Calculated properties

r2SCAN gives HgNiO2 (space group R-3m, #166) a net magnetization of 0.00 μ_B/atom.
r2SCAN predicts that Nd3IO7 (space group C222_1, #20) has a high-frequency dielectric constant ε_∞ (r2SCAN) of 4.97.
r2SCAN predicts that BaNd2Cr2O7 (space group I4/mmm, #139) has a G-modulus of 101 GPa and a Young's modulus E of 252 GPa.
r2SCAN gives Mg2Ni3P (space group R-3m, #166) a mean atomic volume of 12.6 Å^3/atom.
r2SCAN predicts that TiNbB4 (space group P6/mmm, #191) has a net magnetization of 0.00 μ_B/atom.
HSE06 predicts that PdRh2Se4 (space group C2/m, #12) has a computed E_gap of 0.00 eV.
r2SCAN gives ZrV2Al4 (space group I4/mmm) an E_f of -0.47 eV/atom.
r2SCAN gives SrMg6Sn2 (space group P4/mmm, #123) an E_f of -0.26 eV/atom.
r2SCAN predicts that neutral V_Cu in AgCu2PS4 (space group Pmn2_1, #31) (at the Cu-rich extreme) has a formation energy of 0.42 eV.
HSE06+D3 gives CuSbS3 (space group R-3) a mean atomic volume of 19.5 Å^3/atom.
r2SCAN with the RPA's correction predicts that neutral V_O in BiNi2InO6 (space group R3, #146) has an oxygen vacancy energy E_vac with the random-phase approximation (RPA) correction of 1.69 eV.
r2SCAN+rVV10 gives the (001) face of BaRu2Sb2 (space group I4/mmm, #139) a work function of 1.68 eV.
r2SCAN+rVV10 gives wurtzite AlN (space group P63mc) a bulk elastic modulus of 212 GPa. Experimentally, AlN (P63mc) has a bulk modulus of 201 GPa (ceramic, hot pressed, 1% porosity).
r2SCAN gives the (02-21) face of Fe3Ge2 (space group R-3m, #166) a surface energy γ of 1.49 J m⁻².
r2SCAN gives SrZn4O5 (space group P6_3mc, #186) a high-frequency dielectric constant ε_∞ (r2SCAN) of 4.24.
the study of adsorption in HSE06+D4 (starting from r2SCAN's structures) gives the (001) face of SrSiO3 (strontium metasilicate) (space group P-1, #2) a HSE06-D4 adsorption energy of OH of 2.17 eV.